RPA@r2SCAN run on Zn3CuO4 (space group #221) (remark: doubtful: the cell and its end members may not have kept one structure) finished: energy of mixing from ZnO and CuO in the Fm-3m structure = 13.82 meV/atom
MACE-MPA-0 (machine-learned potential) run on ZnCuO2 (space group #123) (remark: doubtful: it includes the strain energy of another functional's geometry) finished: energy of mixing from ZnO and CuO in the Fm-3m structure = 12.08 meV/atom